DFT results

With GGA-PBEsol, we obtain for trigonal Al₃PSb₂ (space group P3m1) a lowest optical phonon at the zone centre (negative if imaginary) of 44.87 cm⁻¹. Calculations on trigonal BaSi2 (space group P-3m1) with HSEsol yield a lowest optical phonon at the zone centre (negative if imaginary) of 145.8 cm⁻¹. Calculations on trigonal Al₂Ga₂N₃As (space group P3m1) (biaxial ε∥ = +2%, (0001) plane) with GGA-PBEsol yield a lowest optical phonon at the zone centre (negative if imaginary) of 55.04 cm⁻¹. Calculations on monoclinic Sn₃Se₂Te (space group C2/c) with r²SCAN yield a lowest optical phonon at the zone centre (negative if imaginary) of -59.25 cm⁻¹. Calculations on Ga3VO7 (space group R3m) (+2% biaxial strain in the (11-20) plane, other dimensions held) with r²SCAN yield a lowest optical phonon at the zone centre (negative if imaginary) of 61.74 cm⁻¹, a mean electronic relative permittivity of 3.905 and a long-wavelength refractive index (mean over directions) of 1.976. With PET-OMat-S (machine-learned potential), we obtain for half-Heusler PdZrGe a lowest optical phonon at the zone centre (negative if imaginary) of 176.6 cm⁻¹. Calculations on trigonal K₂CsCl₃ (space group P-3m1) with HSE yield a lowest optical phonon at the zone centre (negative if imaginary) of 51.28 cm⁻¹. Calculations on Zr2PtS6 (space group P-3m1) (+2% uniaxial strain along [1-100]) with HSE06+D3 yield a lowest optical phonon at the zone centre (negative if imaginary) of 21.22 cm⁻¹. Calculations on monoclinic HgCu₂SiS₄ (space group Pc) with r²SCAN yield a lowest optical phonon at the zone centre (negative if imaginary) of 38.45 cm⁻¹. Calculations on tetragonal Ga₂SbS₄ (space group I4/m) (biaxial ε∥ = +2.4%, (001) plane) with HSE yield a lowest optical phonon at the zone centre (negative if imaginary) of -56.43 cm⁻¹. Calculations on tetragonal Al₂Sr₃O₆ (space group I4/mmm) with PET-OMAD-S+D3(BJ) (machine-learned potential) yield a lowest optical phonon at the zone centre (negative if imaginary) of 98.62 cm⁻¹, a mean lattice thermal conductivity at 300 K of 8.969 W/(m K), a lattice thermal conductivity across the c axis at 300 K of 10.37 W/(m K), a lattice thermal conductivity along the c axis at 300 K of 6.175 W/(m K) and a mean lattice thermal conductivity at 300 K with a single isotope of each element of 8.999 W/(m K). Calculations on tetragonal Mg₄KSb₃ (space group P4/mmm) with MACE-MPA-0 (machine-learned potential) yield a lowest optical phonon at the zone centre (negative if imaginary) of 34.44 cm⁻¹. Calculations on hexagonal ScCsO₂ (space group P6₃/mmc) with GGA-PBEsol yield a lowest optical phonon at the zone centre (negative if imaginary) of 48.79 cm⁻¹. With HSE, we obtain for tetragonal BiIn₂Ni₄Ti₄Sb (space group I-4) a lowest optical phonon at the zone centre (negative if imaginary) of 91.67 cm⁻¹. With GGA-PBEsol, we obtain for NaS (space group C2/m) a lowest optical phonon at the zone centre (negative if imaginary) of 49.75 cm⁻¹, a mean lattice thermal conductivity at 300 K of 2.311 W/(m K) and a mean lattice thermal conductivity at 300 K with a single isotope of each element of 2.312 W/(m K). Calculations on tetragonal ZnCu₂Cl₄ (space group I-42m) with GGA-PBEsol yield a lowest optical phonon at the zone centre (negative if imaginary) of 58.13 cm⁻¹, a mean electronic relative permittivity of 4.125 and a long-wavelength refractive index (mean over directions) of 2.031. Calculations on tetragonal TlRh₂CaGe (space group I4mm) (P = 5 GPa) with GGA-PBEsol yield a lowest optical phonon at the zone centre (negative if imaginary) of 87.92 cm⁻¹. With GGA-PBEsol, we obtain for trigonal ZnCdMg₄O₆ (space group P-3m1) a lowest optical phonon at the zone centre (negative if imaginary) of 73.11 cm⁻¹, a mean electronic relative permittivity of 3.956, a lattice thermal conductivity across the c axis at 300 K of 10.24 W/(m K), a long-wavelength refractive index (mean over directions) of 1.989 and a birefringence (extraordinary less ordinary index) of 0.002. Calculations on tetragonal AgSrBa₂ (space group P4/mmm) with PET-MAD-S 1.6 (machine-learned potential) yield a lowest optical phonon at the zone centre (negative if imaginary) of 42.33 cm⁻¹. Calculations on monoclinic At₂Br (space group C2) with LDA yield a lowest optical phonon at the zone centre (negative if imaginary) of 18.02 cm⁻¹. With GGA-PBEsol, we obtain for Ba2CdAl2O6 (space group C2/m) a lowest optical phonon at the zone centre (negative if imaginary) of -48.28 cm⁻¹, a mean electronic relative permittivity of 4.109 and a long-wavelength refractive index (mean over directions) of 2.027. With rVV10, we obtain for trigonal Hf₃S₂Se₂Te₂ (space group P3m1) ((0001) biaxial strain, ε∥ = -2.25%, ε⊥ = 0) a lowest optical phonon at the zone centre (negative if imaginary) of 18.65 cm⁻¹. With LDA, we obtain for Ti4NiAu (space group P4/mmm) a lowest optical phonon at the zone centre (negative if imaginary) of 87.74 cm⁻¹. Calculations on monoclinic Ir₇NiTa₄ (space group C2/m) (biaxial ε∥ = -2%, (001) plane) with PET-OMat-S (machine-learned potential) yield a lowest optical phonon at the zone centre (negative if imaginary) of 56.65 cm⁻¹. With r²SCAN, we obtain for trigonal Ga₂InN₂As (space group P3m1) (P = 10 GPa) a lowest optical phonon at the zone centre (negative if imaginary) of 52.76 cm⁻¹. With GGA-PBEsol, we obtain for Cr6S (space group P-31m) a lowest optical phonon at the zone centre (negative if imaginary) of 31.48 cm⁻¹. With PET-OMAD-S (machine-learned potential), we obtain for monoclinic RuGe₂ (space group C2/m) (P = 10 GPa) a lowest optical phonon at the zone centre (negative if imaginary) of 130.0 cm⁻¹. Calculations on tetragonal In₂AuZr (space group P4/mmm) with GGA-PBEsol yield a lowest optical phonon at the zone centre (negative if imaginary) of 62.03 cm⁻¹. With optB88-vdW, we obtain for rhombohedral Ga₂Se₂Te (space group R3m) a lowest optical phonon at the zone centre (negative if imaginary) of -70.76 cm⁻¹. With PET-MAD-S 1.6 (machine-learned potential), we obtain for tetragonal Cs₂TeF₄Cl₂ (space group I4/mmm) a lowest optical phonon at the zone centre (negative if imaginary) of -37.74 cm⁻¹. With GGA-PBEsol, we obtain for orthorhombic CuLiSc₄ (space group Cmmm) a lowest optical phonon at the zone centre (negative if imaginary) of 103.3 cm⁻¹. Calculations on Si4GeSn3 (space group Cm) with r²SCAN yield a lowest optical phonon at the zone centre (negative if imaginary) of 62.86 cm⁻¹.